With BLYP, we obtain for chalcopyrite silver indium selenide a calculated electronic band gap of 0.00 eV. In the lab, it shows a band gap of 1.23 eV (chalcopyrite).